Computed values

| Crystal | Space group | System | Functional | Remark | Result |
|---|---|---|---|---|---|
| Pb4S3Se | P2/m | neutral Se vacancy, 32-atom cell, from the pure elements | DFT-r2SCAN | doubtful: it includes the strain energy of another functional's geometry | formation energy E<sub>f</sub> 2.29 eV |
| Ti5WZn2 | I4/mmm | (100) surface, 11.3 Å film | HISS | - | calculated bandgap energy 0.00 eV |
| Ir3CuZn4 | I4/mmm | (100) surface, 10.5 Å film | r²SCAN+SOC | doubtful: it includes the strain energy of another functional's geometry | surface energy σ 1.80 J/m2 |
| Pt<sub>3</sub>PdLu<sub>4</sub>Si<sub>4</sub> | C2, #5 | - | DFT-PBEsol | doubtful: it relaxed to a cell whose proportions differ from the given one's by over 8% | density of states N(E) averaged over approximately E<sub>F</sub> ± 0.4 eV 0.571 states/eV per atom; mixing enthalpy with respect to I41md LuPtSi and I41md LuPdSi -0.310 meV atom⁻¹ |